| Compound | Space group | Case | Method | Remark | Result | experiment |
|---|---|---|---|---|---|---|
| Si | - | interstitial N atom, lowest formation energy configuration for each q | DD-r2SCAN | - | transition level above valence band (0/-1) 0.81 eV; pressure coefficient of the transition level's height above the valence band (0/-1) 36 meV/GPa; pressure coefficient of the transition level's depth below the conduction band (0/-1) -53 meV/GPa | - |
| 4H-SiC | P63mc | Zn on C's site, on the 2b site with 4 Si neighbours at a mean 1.88 Å | r2SCAN with HSE06 band edges | an unsure finite-size correction; the host's gap may be too narrow | transition level above valence band (+3/+2) 0.63 eV; transition level below conduction band (+3/+2) 2.51 eV | - |
| alpha-AlF3 | R-3c | interstitial Cu | DD-RSH-CAM | a lower state may be missing; less sure for a partly filled d or f shell; the carriers may be the host's own; a charge may not be stable; the host's gap may be too wide; this method missed its lab check | transition level above valence band (+3/+2) 1.64 eV; transition level below conduction band (+3/+2) 13.88 eV | - |
| beta-Si3N4 | - | H dopant on a N site, 2c Wyckoff site, 3 Si neighbors, mean distance 1.73 Å | DD-RSH-CAM | - | transition level above valence band (+2/0) 2.75 eV; transition level below conduction band (+2/0) 4.13 eV; transition level above valence band (0/-2) 5.13 eV; transition level below conduction band (0/-2) 1.75 eV | - |
| one La interstitial in carbon-doped oxide (SiCOH) with one in four bridges being CH2 | - | cell average, taking the minimum-energy configuration from each cell | PBEsol on r2SCAN geometries | not checked against measurements; the glass is a bond-switching model | transition level above valence band (+3/+2) 1.45 eV; transition level above valence band (+2/+1) 1.49 eV; transition level above valence band (+1/0) 4.02 eV | - |
| zinc-blende BN | - | P dopant on a B site | r2SCAN with HSE06 band edges | the host's gap may be too narrow | transition level above valence band (+1/0) 4.59 eV; transition level below conduction band (+1/0) 1.20 eV | - |
| GaAs | - | C dopant on an As site | r2SCAN with HSE06 band edges + a hydrogenic model with r2SCAN's band mass | spin-orbit coupling matters here, and is left out; this method missed its lab check | transition level above valence band (0/-1) 0.03 eV; transition level below conduction band (0/-1) 1.33 eV | GaAs (F-43m): defect level above the valence band 26.4 meV (for C, acceptor); GaAs (cubic, F-43m): defect level above the valence band 26 meV (for C, 298 K, acceptor) |
| monoclinic HfO2 | - | P dopant on a Hf site, spin magnetic moments of 1 and 0 μB in charge states 0 and -1, respectively | DD-r2SCAN | one charge is never the lowest (negative U) | transition level above valence band (0/-1) 3.23 eV; transition level below conduction band (0/-1) 3.35 eV | - |